{"formula": "NbO (niobium(II) oxide)", "sg": "Pm-3m, #221", "case": "+3% biaxial strain in the (110) plane, other dimensions held", "xc": "GGA-PBEsol", "lowest optical phonon frequency at Γ (imaginary shown as negative) [cm^-1]": 128.6}
{"formula": "NbSi3C3Sn", "sg": "Pm, #6", "xc": "HSE", "calculated energy gap [eV]": 0.00}
{"formula": "C2H3AgClN", "sg": "P21/m, #11", "case": "at 4.5 GPa", "xc": "HSE06+D3(BJ)", "mean atomic volume [Å³ per atom]": 11.1}
{"formula": "SrRhGe2Si", "sg": "I4mm, #107", "xc": "GGA-PBEsol", "elastic stiffness coefficient c33 [GPa]": 164.1, "elastic stiffness coefficient c44 [GPa]": 48.36, "orientationally averaged unscreened plasma frequency [eV]": 4.418, "in-plane Drude plasma frequency [eV]": 4.130, "c-axis Drude plasma frequency [eV]": 4.945, "ρ_0λ averaged over transport directions [10⁻¹⁶ Ω m²]": 16.97}
{"formula": "LaAuZn2Sn", "sg": "I4mm, #107", "xc": "SevenNet-l3i5 (machine-learned potential)", "lowest optical phonon frequency at Γ (imaginary shown as negative) [cm^-1]": 18.03}
{"formula": "Ba2AlTaO6 (barium aluminum tantalate)", "sg": "Fm-3m, #225", "case": "+1% uniaxial strain along [001]", "xc": "PET-OMAD-S+D3(BJ) (machine-learned potential)", "average κ_L at 300 K [W m⁻¹ K⁻¹]": 9.441, "lattice thermal conductivity κ_⊥ (normal to c) at 300 K [W m⁻¹ K⁻¹]": 9.617, "κ_L along the c axis at 300 K [W m⁻¹ K⁻¹]": 9.086, "κ_l,avg (300 K, no isotope scattering) [W m⁻¹ K⁻¹]": 9.482}
{"formula": "CaO2 (calcium dioxide)", "sg": "Cmcm, #63", "xc": "GGA-PBEsol", "mean atomic volume [Å³ per atom]": 13.9}
{"formula": "MoPt3", "sg": "P63/mmc, #194", "xc": "r²SCAN", "D(E) averaged from about 0.4 eV below to about 0.4 eV above E_F [states/eV per atom]": 0.736, "highest zone-center phonon frequency of the computed cell [cm^-1]": 201.8}
{"formula": "half-Heusler HfPdSn", "sg": "F-43m, #216", "xc": "revM11", "calculated energy gap [eV]": 4.18}
{"formula": "ordered CaSe0.5Te0.5", "sg": "R-3m, #166", "xc": "HSE", "calculated energy gap [eV]": 2.35}
{"formula": "Al2BPAs2", "sg": "P3m1", "case": "at 9 GPa", "xc": "SCAN+rVV10", "mean atomic volume [Å³ per atom]": 17.4}
{"formula": "ordered Ba0.5Ca0.5As", "sg": "P-6m2, #187", "xc": "DFT-LDA", "bulk elastic modulus [GPa]": 47}